First-principles data

compound & symmetry & system & theory & remark & result \\
\hline
CoPtSi$_{2}$ & P2$_{1}$, no. 4 & - & MACE-MPA-0 (machine-learned potential) & - & lowest zone-centre optic mode frequency (negative when imaginary) 80.21 cm⁻¹ \\
pyrite-type OsS$_{2}$ (001) surface & Pa$\bar{3}$, no. 205 & film 11.3 angstroms in thickness & PW91 & - & CBM depth below vacuum 4.60 eV \\
AgCuAl$_{2}$ & R3m, no. 160 & - & EAM (force field) & - & elastic tensor component C$_{44}$ 32.31 GPa; isotropic Poisson ratio (VRH) 0.355; isotropic aggregate V$_{P}$ 5.127 km s⁻¹; transverse elastic wave velocity in the polycrystal 2.431 km s⁻¹; Debye temperature from elastic constants 325.4 K \\
ZrPtSe4 & P-3m1 & Al substituting for Pt, 1 in 4 & PET-MAD-S 1.6 (machine-learned potential) & doubtful: it includes the strain energy of another functional's geometry & substitution energy -0.58 eV \\
K$_{4}$SbP$_{2}$ & Cmcm, no. 63 & - & PBE & - & average DOS within approximately ±0.4 eV of the Fermi level 0.247 states/eV per atom; excess enthalpy over a mechanical mixture of Cmcm K$_{4}$Sb$_{3}$ and Cmcm K$_{4}$P$_{3}$ 47.45 meV per atom \\
GeSi3O8 & C2 & neutral Si vacancy (site 2 of 2), 24-atom cell & PBEsol & - & mean outward relaxation of the nearest neighbours around the defect -0.240 Å; maximum host-atom displacement Δr$_{max}$ 0.944 Å \\
Ru$_{2}$CoNi$_{3}$Al$_{6}$ & Cmmm, no. 65 & - & SevenNet-l3i5 (machine-learned potential) & - & arithmetic mean of the Voigt and Reuss shear moduli 56.38 GPa; E$_{VRH}$ 154.1 GPa; isotropic Poisson ratio (VRH) 0.367; isotropic aggregate V$_{P}$ 6.370 km s⁻¹; transverse elastic wave velocity in the polycrystal 2.922 km s⁻¹; Debye temperature from elastic constants 421.8 K \\
WSiC$_{2}$ & P6$_{3}$mc, no. 186 & - & PBEsol & - & lattice parameter along the a axis 3.086 Å; cell length c 11.19 Å; density ρ 8.496 g/cm³; nearest-neighbor distance averaged over all atoms 1.927 Å; shortest interatomic distance d$_{min}$ 1.871 Å \\
Ga7FeSe8 & Cm & middle pair & optB88-vdW & doubtful: the moment doesn't fit the electron count, so bands are partly filled on this k-mesh & cell spin magnetic moment 7.543 μB; max. atomic spin moment m$_{s}$ 3.191 μB \\
WIrO$_{4}$ (010) surface & Cmmm, no. 65 & film 13.3 angstroms in thickness & LDA & - & specific surface energy 1.26 J/m² \\
ordered GaP$_{0.5}$As$_{0.5}$ (11$\bar{2}$0) surface & P3m1, no. 156 & film 3.9 angstroms in thickness & HSE06@PBE & - & valence band maximum below the vacuum level 6.08 eV \\
ZrSnS$_{4}$ & P3m1, no. 156 & S-site Sb (site 3 of 4), dopant: Sb, 25% & PBE+D3(BJ) & - & lattice parameter along the a axis 3.601 Å; cell length c 12.46 Å; average of the 3 shortest interatomic distances from the doping site 3.059 Å; relative variation of the volume per atom 4.344 % \\
ordered AlSe$_{0.5}$S$_{0.5}$ & - & two-dimensional (2D) nanosheet & PBE+D3(BJ) & doubtful & valence band maximum below the vacuum level 6.09 eV \\
CrB & - & slab model of the (001) surface, roughly 7 Å in thickness, outermost Cr sites occupied by W & r²SCAN & doubtful & work function 4.29 eV \\
Sc8InGaAl2N12 & P-1 & - & r²SCAN & - & lattice parameter along the a axis 6.282 Å; lattice parameter b 6.283 Å; cell length c 8.209 Å \\
ordered Sn$_{0.5}$Si$_{0.5}$O$_{2}$ & Pmn2$_{1}$, no. 31 & - & PBE & - & formation enthalpy -1.82 eV atom⁻¹ \\